DFT results

Task: estimate the GGA-PBEsol result for 2-atom Pt cluster on the clean buckled-dimer Si(100)-p(2×2) surface (minimum-energy geometry found, adsorbate–surface reaction allowed) (remark: the same calculation in r2SCAN+rVV10 missed its lab check; an atom lies within the surface; it reacts with the surface, and a lower structure may well be missing).
Answer: binding energy per atom against isolated adatoms (positive if bound) -0.04 eV